DFT results

Compound  Case  Theory  Average Al–O bond length over 4 bonds to the defect Al [angstrom]
cubic Y2O3  substitutional aluminum on the yttrium site, charge 0, C2 symmetry  HSE06 at r2SCAN's lattice  1.875